Task: estimate the DFT-r2SCAN result for CdZn2O3 (Cc).
Answer: ρ_calc 6.15 g/cm^3, formation energy with respect to competing phases 47 meV per atom and atomisation energy per atom 3.55 eV per atom

Task: estimate the DFT-r2SCAN result for Re14RuOs (P3m1).
Answer: ρ_calc 20.64 g/cm^3, formation energy with respect to competing phases -2 meV per atom, atomisation energy per atom 7.53 eV per atom and total DOS at the Fermi energy 0.74 per eV per atom

Q: What does r²SCAN+rVV10 give for As2O2S (Pc)?
A: The ρ_calc is 3.34 g/cm^3, the formation energy with respect to competing phases is 30 meV per atom and the atomisation energy per atom is 3.87 eV per atom.

Q: What does r²SCAN+U give for vanadyl arsenate (P4/n)?
A: The ρ_calc is 4.08 g/cm^3 and the formation energy with respect to competing phases is 6 meV per atom.

Q: What does DFT-r2SCAN give for Ta3Co2Ni4Zn3 (P-3m1)?
A: The ρ_calc is 11.72 g/cm^3, the formation energy with respect to competing phases is 13 meV per atom, the atomisation energy per atom is 4.93 eV per atom and the total DOS at the Fermi energy is 0.58 per eV per atom.

Q: What does r²SCAN+U give for LuMnO3 (Pnma)?
A: The ρ_calc is 8.38 g/cm^3 and the formation energy with respect to competing phases is 34 meV per atom.

Task: estimate the DFT-r2SCAN result for NbN (Fm-3m).
Answer: ρ_calc 8.27 g/cm^3, formation energy with respect to competing phases 229 meV per atom, atomisation energy per atom 6.70 eV per atom and total DOS at the Fermi energy 0.44 per eV per atom
As measured, NbN (Fm-3m) has a density of 8.43 g/cm³ (B1 (NaCl)) and a cohesive energy of 7.49 eV per atom (NaCl type).

Task: estimate the SCAN result for W4IrAl2 (I4/mmm).
Answer: ρ_calc 15.74 g/cm^3 and total DOS at the Fermi energy 0.44 per eV per atom

Q: What does r²SCAN+rVV10 give for GaGeSe (P6_3mc)?
A: The ρ_calc is 5.09 g/cm^3, the formation energy with respect to competing phases is 8 meV per atom and the atomisation energy per atom is 3.71 eV per atom.

Q: What does r²SCAN+rVV10 give for CaMgTe2 (P-3m1)?
A: The ρ_calc is 4.59 g/cm^3, the formation energy with respect to competing phases is 33 meV per atom and the atomisation energy per atom is 3.70 eV per atom.

Q: What does DFT-r2SCAN give for PaNbO5 (Pnma)?
A: The ρ_calc is 6.75 g/cm^3, the formation energy with respect to competing phases is 8 meV per atom and the atomisation energy per atom is 7.24 eV per atom.

Task: estimate the DFT-r2SCAN result for Tl3InSb2Te2Se4 (P-3m1).
Answer: ρ_calc 7.11 g/cm^3, formation energy with respect to competing phases 29 meV per atom and atomisation energy per atom 2.78 eV per atom

Task: estimate the DFT-r2SCAN result for Ba3Pd2 (P-3m1).
Answer: ρ_calc 5.01 g/cm^3, formation energy with respect to competing phases 39 meV per atom, atomisation energy per atom 3.33 eV per atom and total DOS at the Fermi energy 0.36 per eV per atom

Q: What does DFT-r2SCAN give for HfNbCN (P4/mmm)?
A: The ρ_calc is 10.72 g/cm^3, the atomisation energy per atom is 7.47 eV per atom and the total DOS at the Fermi energy is 0.347 per eV per atom.

Task: estimate the r²SCAN+rVV10 result for Li2Mg3Ge2Te6 (R-3m).
Answer: ρ_calc 5.01 g/cm^3, formation energy with respect to competing phases 78 meV per atom and atomisation energy per atom 3.14 eV per atom

Task: estimate the DFT-r2SCAN result for tangeite CaCuVO4(OH).
Answer: ρ_calc 3.92 g/cm^3, formation energy with respect to competing phases -16 meV per atom and atomisation energy per atom 5.23 eV per atom
As measured, it has a density of 3.82 g/cm³ (tangeite).